DFT results

When Pd2PtAl in P4/mmm is calculated with DFT (r2SCAN), the crystal density is 12.42 g/cc, the mean NN distance is 2.631 angstrom, the a-axis lattice constant is 2.849 angstrom, the lattice constant c is 7.163 angstrom and the avg. NN distance at the Pt site (12 neighbors) is 2.842 angstrom.
When WCu4 in I4/m, #87 is calculated with DFT (r2SCAN), the crystal density is 11.73 g/cc, the mean NN distance is 2.496 angstrom, the a-axis lattice constant is 5.647 angstrom, the lattice constant c is 3.887 angstrom and the avg. NN distance at the Cu site (12 neighbors) is 2.600 angstrom.
We ran DFT (r2SCAN) on ZnCuGaAl in Cmme and found that its crystal density is 6.522 g/cc, its mean NN distance is 2.599 angstrom, its a-axis lattice constant is 5.723 angstrom, its unit-cell edge length b is 7.586 angstrom, its lattice constant c is 5.293 angstrom and its avg. NN distance at the Zn site (14 neighbors) is 2.883 angstrom.
We ran DFT (r2SCAN) on ordered In0.4Al0.6P in Imm2, #44 and found that its crystal density is 3.445 g/cc, its mean NN distance is 2.404 angstrom, its a-axis lattice constant is 3.986 angstrom, its unit-cell edge length b is 19.94 angstrom, its lattice constant c is 5.646 angstrom and its avg. NN distance at the P site (4 neighbors) is 2.445 angstrom.
We ran DFT (r2SCAN) on Ti4Mo4C3N in I4mm, #107 and found that its crystal density is 7.039 g/cc, its mean NN distance is 2.050 angstrom, its a-axis lattice constant is 4.428 angstrom, its lattice constant c is 15.04 angstrom and its average first-shell bond length around the Mo site is 2.054 angstrom.
When SnBeSeTe in P63mc is calculated with r²SCAN+rVV10, the crystal density is 5.190 g/cc, the mean NN distance is 2.516 angstrom, the a-axis lattice constant is 3.856 angstrom, the lattice constant c is 16.61 angstrom and the avg. NN distance at the Be site (3 neighbors) is 2.264 angstrom.
We ran DFT (r2SCAN) on MgNi2In in P63/mmc, #194 and found that its crystal density is 7.094 g/cc, its mean NN distance is 2.489 angstrom, its a-axis lattice constant is 4.276 angstrom, its lattice constant c is 7.583 angstrom and its smallest separation between any nickel atom and another atom is 2.401 angstrom.
In the lab, LiGaS2 (Pna21) shows a density of 2.94 g/cm³ (calculated X-ray density). We ran hybrid DFT (HSE06) on LiGaS2 in I-42d, #122 and found that its crystal density is 2.917 g/cc and its lattice constant c is 10.32 angstrom.
We ran DFT (r2SCAN) on CsAg2TlCl4 in P2/m, #10 and found that its crystal density is 5.158 g/cc, its mean NN distance is 2.918 angstrom, its a-axis lattice constant is 7.434 angstrom, its unit-cell edge length b is 4.206 angstrom, its lattice constant c is 7.566 angstrom and its lattice parameter β (conventional cell) is 109.0 degrees.
We ran DFT (r2SCAN) on TaNbIr4Al6 in I4/mmm and found that its crystal density is 11.53 g/cc, its mean NN distance is 2.623 angstrom, its a-axis lattice constant is 4.164 angstrom, its lattice constant c is 20.02 angstrom and its avg. NN distance at the Ir site (8 neighbors) is 2.582 angstrom.
When HfNbMo6 in P4/mmm, #123 is calculated with DFT (r2SCAN), the crystal density is 10.74 g/cc, the mean NN distance is 2.763 angstrom, the a-axis lattice constant is 4.526 angstrom, the lattice constant c is 6.395 angstrom and the avg. NN distance at the Hf site (8 neighbors) is 2.786 angstrom.
When Nb6VAl in Pm-3, #200 is calculated with DFT (r2SCAN), the crystal density is 7.637 g/cc, the mean NN distance is 2.623 angstrom, the a-axis lattice constant is 5.170 angstrom and the avg. NN distance at the V site (12 neighbors) is 2.879 angstrom.
We ran DFT (r2SCAN) on MgZn2S3 in P-4m2, #115 and found that its crystal density is 3.382 g/cc, its mean NN distance is 2.366 angstrom, its a-axis lattice constant is 3.867 angstrom, its lattice constant c is 16.50 angstrom and its avg. NN distance at the S site (4 neighbors) is 2.373 angstrom.
When TaSbO in P21/c, #14 is calculated with DFT (r2SCAN), the crystal density is 9.931 g/cc, the mean NN distance is 2.285 angstrom, the a-axis lattice constant is 6.376 angstrom, the unit-cell edge length b is 5.881 angstrom, the lattice constant c is 5.765 angstrom and the lattice parameter β (conventional cell) is 99.57 degrees.
We ran DFT (r2SCAN) on ordered Al0.5Ga0.5N in P3m1, #156 ((1+1) SL) and found that its crystal density is 4.752 g/cc, its mean NN distance is 1.906 angstrom, its a-axis lattice constant is 3.143 angstrom, its lattice constant c is 5.093 angstrom, its average distance between Al and its 4 nearest neighbours is 1.901 angstrom and its average distance between Ga and its 4 nearest neighbours is 1.940 angstrom.
When chalcopyrite ZnSiN2 is calculated with DFT (r2SCAN), the crystal density is 4.931 g/cc, the mean NN distance is 1.819 angstrom, the a-axis lattice constant is 4.441 angstrom, the lattice constant c is 8.299 angstrom and the avg. NN distance at the Zn site (4 neighbors) is 2.039 angstrom.